Cs2LiBiCl6 (Fm-3m) by PBEsol → calculated widest DOS gap near the Fermi level E_F 3.538 eV, calculated electronic gap between occupied and empty levels 3.538 eV
K2Na2PdPtAs4 (#12) by MACE-MPA-0 (machine-learned potential) → compression modulus 26 GPa
Ta2W5Mo (#55), neutral V_W (site 1 of 3), vs. pure elements, 32 atoms/cell by TM (remark: doubtful: it includes the strain energy of another functional's geometry) → energy of formation 4.31 eV
ScAs (#194), Sn_Sc, 1 of 16 replaced by r2SCAN → unit-cell parameter a 3.886 angstrom, unit-cell parameter c 12.93 angstrom, average nearest-neighbor distance at the 6-coordinate dopant site 2.823 angstrom, change in average atomic volume 0.992 %